{"formula": "bare Ru(0001)", "case": "ordered monolayer of the carboxylic acid C13H23F3O2 (R-COOH → RCOO* + ½ H2, R = 12,12,12-trifluorododecyl), 4.54 molecules per nm², 2 per cell", "xc": "rev-vdW-DF2", "remark": "this kind of calculation missed its lab check; such changes were mostly too negative", "ΔΦ [eV]": 0.36}
{"formula": "clean α-Al2O3(0001) surface", "case": "ordered monolayer of the alcohol C18H38O (R-OH → RO* + H*, R = octadecyl, H* on a surface anion), 2.56 molecules/nm², 1 per cell", "xc": "optB88-vdW on rev-vdW-DF2 geometries", "remark": "this kind of calculation missed its lab check; such changes were mostly too negative", "coating-induced vacuum level shift without band bending [eV]": 0.33}
{"formula": "HfO2(001) (monoclinic, clean surface)", "case": "ordered monolayer of the thiol C12H26S (R-SH → RS* + H*, R = dodecyl, H* on a surface anion), 2.53 molecules/nm², 2 per cell", "xc": "rev-vdW-DF2", "remark": "this kind of calculation missed its lab check; such changes were mostly too negative; includes a rearrangement of the surface", "coating-induced vacuum level shift without band bending [eV]": -0.76}
{"formula": "bare Ir(111) surface", "case": "ordered monolayer of the thiol C4H10S (R-SH → RS* + ½ H2, R = butyl), 4.49 molecules/nm², 2 per cell", "xc": "optB88-vdW on rev-vdW-DF2 geometries", "remark": "this kind of calculation missed its lab check; such changes were mostly too negative; noisy by about 0.05 eV", "ΔΦ [eV]": -2.06}
{"formula": "pristine Cu2O(111)", "case": "ordered monolayer of the phosphonic acid C11H25O4P (R-PO(OH)2 → RPO3H* + H*, R = 11-hydroxyundecyl, H* on a surface anion), 3.23 molecules/nm², 1 per cell", "xc": "BEEF-vdW on rev-vdW-DF2 geometries", "remark": "this kind of calculation missed its lab check; such changes were mostly too negative; a non-stoichiometric surface may be more stable; includes a rearrangement of the surface", "coating-induced vacuum level shift without band bending [eV]": -0.71}
{"formula": "bare Cu(100)", "case": "ordered monolayer of the thiol C6H6S (R-SH → RS* + ½ H2, R = phenyl), 5.26 molecules per nm², 2 per cell", "xc": "BEEF-vdW on rev-vdW-DF2 geometries", "remark": "this kind of calculation missed its lab check; without the metal adatoms that real thiolates bind; such changes were mostly too negative", "ΔΦ [eV]": -1.44}
{"formula": "β-Si3N4(0001) terminated with 6.0 OH nm⁻² and 6.0 NH nm⁻²", "case": "ordered monolayer of the silanetriol C12H28O3Si (O-H* + R-Si(OH)3 → O-Si(OH)2R* + H2O, R = dodecyl), 4 molecules/nm², 2 per cell", "xc": "rev-vdW-DF2", "remark": "this kind of calculation missed its lab check; such changes were mostly too negative; the silanes aren't cross-linked", "coating-induced vacuum level shift without band bending [eV]": -1.65}
{"formula": "bare TiN(100)", "case": "ordered monolayer of the phosphonic acid C6H7O3P (R-PO(OH)2 → RPO3* + H2, R = phenyl), 3.74 molecules per nm², 1 per cell", "xc": "BEEF-vdW on rev-vdW-DF2 geometries", "remark": "this kind of calculation missed its lab check; such changes were mostly too negative", "ΔΦ [eV]": 0.54}